Calculated properties

compound & space group & system & functional & remark & result \\
\hline
BaNd2CoO5 & Immm & (100) surface, 3.7 Å film & PBEsol+U & - & net spin moment 1.0 μ_B/atom \\
ordered Hf3.5Zr0.5SiC2 & Cm & - & GGA-PBEsol & - & average DOS within approximately ±0.4 eV of the Fermi level 0.420 states/eV per atom; Hill shear modulus 112.0 GPa; Young's modulus E in the Hill approximation 279.3 GPa; highest zone-center phonon frequency of the computed cell 596.7 cm^-1; ΔE_mix vs. Cmcm Zr4SiC2 and Cmcm Hf4SiC2 4.897 meV atom⁻¹; Poisson's ratio (Hill) 0.247 \\
AsLaNZn(11-20) surface & P63mc & 10.0 Å thick layer & GGA-PBEsol & - & surface energy γ 0.8 J m⁻² \\
Cl2FrI & R-3m & - & PET-MAD-S 1.6+D3(BJ) (machine-learned potential) & without LO-TO splitting & ω_max(Γ) 256 cm^-1 \\
PtV8 & I4/mmm & - & MEAM (force field) & - & second-order elastic constant C44 65.77 GPa; Poisson's ratio (Hill) 0.338; speed of sound (longitudinal, polycrystalline) 5.583 km/s; aggregate shear-wave velocity V_S 2.760 km/s; θ_D from elastic constants 382.6 K \\
CoPt & - & (10-10)-cut slab, t ≈ 9 Å, outermost Pt atoms replaced with Ni & GGA-PBEsol & - & electron work function 5.2 eV \\
h-yttrium indium oxide & - & - & r2SCAN+rVV10 & - & E_form -2.9 eV atom⁻¹ \\
ClHgIn & I4/mmm & indium-site cadmium, 1-in-10 replacement & r2SCAN+rVV10 & - & energy of substitution 0.5 eV \\
MgNi3(0001) surface & P63/mmc & 4.1 Å thick layer & GGA-PBEsol & - & electron work function 4.2 eV \\
Ba2BiNiO6 & Fm-3m & nickel-site germanium, 1-in-4 replacement & HSE06 hybrid DFT & doubtful: it includes the strain energy of another functional's geometry & energy of substitution -3.0 eV \\
Cu4Ni4Rh(001) surface & I4/mmm & 3.5 Å thick layer & WC & doubtful: it includes the strain energy of another functional's geometry & surface energy γ 2.5 J m⁻² \\
ZrSe2 (zirconium diselenide) & Pca21 & (100)-oriented surface, 13.3 Å thick layer & LAK & doubtful: it includes the strain energy of another functional's geometry & surface energy γ 0.8 J m⁻² \\